compound & case & method & remark & infrared intensity (per cell, field normal to the surface) [km/mol] \\
\hline
clean (2 × 1) Si(001) surface & band of the antisymmetric Ge-H stretch of GeH3 bonded to Ge (2 modes per cell) at the reacting site after the step GeH4(g) → GeH3* + H* (at neighbouring atoms of two dimers in one row (bare Ge and bare Ge)), 2.4 nm² supercell & r²SCAN+rVV10 & not checked against measurements; this method's intensities are noisy on Si and Ge, and weak ones by twofold or more; the product may have lower forms & 10 \\